DFT results

At the r2SCAN+rVV10 level, a free-standing HfO2 slab (parent phase: non-polar orthorhombic Pbcn, orientation: (100), cation layers: 6) (hkl in the 4.9 × 5.7 × 5.2 Å cell setting, O → 2 F substitution at a coverage of 1 per 30 Å² on each surface) (remark: not checked against measurements) shows a ⟨d_M–O⟩ for surface μ_3-O of 2.09 Å and a mean net Bader charge of surface O coordinated to 3 metal atoms of -1.31 e.
At the r2SCAN+rVV10 level, a freestanding ZrO2 membrane with (-101) faces and 8 cation layers, derived from the monoclinic P21/c polymorph (after adsorption of 5 H2O per 35 Å² on each of the two surfaces) (remark: not checked against measurements) shows a ⟨d_M–O⟩ for surface μ_3-O of 2.11 Å, a mean net Bader charge of surface O coordinated to 3 metal atoms of -1.31 e, an average M–OH bond length for surface OH coordinated to 1 cation of 2.15 Å, a mean QTAIM charge of surface OH with 1 nearest-neighbour cation of -0.71 e, an average M–OH bond length for surface OH coordinated to 2 cations of 2.27 Å and an average Bader charge on surface OH groups coordinated to 2 metal atoms of -0.72 e.